Computed values

At the one-shot HSE06 on r2SCAN+rVV10 orbitals and geometries level, a free-standing (010) film of 6 cation layers cut from non-polar orthorhombic (Pbcn) ZrO2 (indexed on a 5.0 × 5.6 × 5.2 Å cell, with 1 H2O taken up on each face per 26 Å² cell) (remark: not checked against measurements; the Pbcn crystal isn't quite a minimum; it may have no barrier to the lower form; only metastable) shows an energy relative to the bulk monoclinic (P21/c) phase and free H2O at 0 K of 247.3 meV per cation.
According to rev-vdW-DF2, MoCp2 adsorbed on Si-terminated Mo5Si3(110) (remark: this method missed its lab check) has a formation energy (against Mo(s), CH4(g) and H2(g)) of 9.90 eV.
According to r2SCAN ΔSCF on HSE06 geometries, a C atom (bonded to 4 Si at 1.83 to 2.18 Å; 3.1 Å from the defect's centre; 1.3 Å into the 4H-SiC from the interface at the Si face (0001) of 4H-SiC) at a C vacancy (charge -2; 3.8 Å into the 4H-SiC from the interface at the Si face (0001) of 4H-SiC) in a stack of SiO2 on the {0001} faces of 4H-SiC (remark: atoms' shifts narrowly missed their lab check; one small model of the interface) has a core-level C 1s binding-energy shift (relative to the same atom without the defect) of -1.48 eV.
According to r2SCAN, P-for-Ni substitution at the NiAl(110)‖w-AlN(000-1) (N-terminated) coincidence interface (solute coverage 1 atom per 0.93 nm², 8:11 coincidence cell, 12.4° rotation, AlN strained 3.7% and -2.7%) (remark: this method missed its lab check; an idealized interface, with no sites tried inside the AlN; the conductor would break within itself first) has a Rice-Wang change in the work of separation per solute atom (negative if embrittling) (solute on the NiAl fracture surface) of -0.82 eV and a change in the work of separation per area (solute on the NiAl fracture surface) of -0.14 J/m².